Pnnm Ti2Se(010) on Pnma SrY2O4(100)
functional: r²SCAN+rVV10
minimum atom–atom distance between film and substrate: 1.85 Å
dipole-induced potential shift at the interface: 2.13 eV

orthorhombic Cu$_2$GeTe$_3$(010)/cubic RuSe$_2$(100) interface
functional: r²SCAN+rVV10
remark: this method failed a lab check: work of separation
W$_{sep}$: 0.81 J/m2

Ti$_3$Ga deposited on Si(001)
functional: r²SCAN with HSE06 band edges
remark: this method failed its lab check
electron injection barrier: 0.37 eV
hole injection barrier: 0.75 eV

Ga in place of Si at the interface of SiO2 on Si(110), graded model, 1.59×10¹⁴ per cm²
functional: HSE06 hybrid DFT
remark: energies inside the insulator are largely the cost of charging the slab; an idealized interface; this method failed its lab check
relative energy when substituting for Si in the bulk-like region of Si (main interface site = 0): 0.15 eV
substitutional impurity energy in the second atomic plane of silicon, referenced to the principal interface site: 0.00 eV

B in place of Ge or Si at the interface of Si0.5Ge0.5 on Si(001), 1.69×10¹⁴ per cm²
functional: r2SCAN meta-GGA
remark: the alloy is an ordered stand-in
relative energy when substituting for Si in the bulk-like region of Si (main interface site = 0): 0.17 eV
energy at the substitutional site in the sixth Si atomic layer relative to the main interface site: 0.14 eV
energy at the substitutional site in the third Si atomic layer relative to the main interface site: 0.08 eV
substitutional impurity energy in the second atomic plane of silicon, referenced to the principal interface site: 0.05 eV
energy on the substitutional site in the first atomic layer of Si relative to the main interface site: 0.06 eV
energy on the Si site in the first atomic layer of Si$_{0.5}$Ge$_{0.5}$ relative to the main interface site: 0.00 eV

interface of AlSb$_{0.1875}$As$_{0.8125}$ with Ge on a (110) Ge substrate
functional: HSE06 + SOC
remark: this method failed a lab check: barrier for electrons
conduction band offset E$_c$(Ge) − E$_c$(AlSb0.1875As0.8125): 0.145 eV

ZnTiO$_3$(0001) covered by Pt(001)
functional: r²SCAN+rVV10 with HSE06 band edges
electron injection barrier: 2.69 eV

TaNi$_2$ deposited on Ge(111)
functional: r2SCAN meta-GGA
energy per unit interface area: 0.67 J/m2

ε-TaN-type TaN(10$\bar{1}$1) covered by Ru(0001)
functional: r²SCAN+rVV10
W$_{sep}$: 3.86 J/m2
adhesion work (no more than twice the surface energy of the metal): 3.86 J/m2
Young's contact angle: 79 degrees
equilibrium interface separation d$_{eq}$: 1.73 Å

hexagonal V$_2$AlC(0001)/rhombohedral BaTiF$_6$(11$\bar{2}$0) interface
functional: r²SCAN+rVV10 with HSE06 band edges
remark: this method failed a lab check: a barrier's change between two metals on one substrate
electron injection barrier: 0.53 eV
hole injection barrier: 6.10 eV

Pm-3m TiRu(100) on P4/nmm AgLaOS(001)
functional: r²SCAN+rVV10
minimum atom–atom distance between film and substrate: 2.36 Å

TiN(001) on Sc2Si2O7(111) (thortveitite structure)
functional: r²SCAN+rVV10
equilibrium interface separation d$_{eq}$: 2.03 Å

WO$_3$(010) covered by Ir(111)
functional: r²SCAN+rVV10
remark: this method failed a lab check: a work of adhesion's change between two substrates
W$_{sep}$: 0.72 J/m2
adhesion work (no more than twice the surface energy of the metal): 0.72 J/m2
Young's contact angle: 139 degrees

cubic antiperovskite K$_3$OI(110) on top of orthorhombic Ba$_2$ZnSb$_2$(010)
functional: r²SCAN+rVV10 with HSE06 band edges
valence band offset E$_v$(K$_3$OI) − E$_v$(Ba$_2$ZnSb$_2$): -1.05 eV
conduction band offset E$_c$(K$_3$OI) − E$_c$(Ba$_2$ZnSb$_2$): 0.69 eV

Pnma IrSi(010) on P-4m2 AlInP2(100) [zincblende (110)]
functional: r²SCAN+rVV10
minimum atom–atom distance between film and substrate: 2.28 Å
dipole-induced potential shift at the interface: 0.13 eV

tetragonal CaO$_2$(001) on top of orthorhombic Sr$_3$GeO(010)
functional: r²SCAN+rVV10 with HSE06 band edges
valence band offset E$_v$(CaO$_2$) − E$_v$(Sr$_3$GeO): -3.05 eV
conduction band offset E$_c$(CaO$_2$) − E$_c$(Sr$_3$GeO): 1.40 eV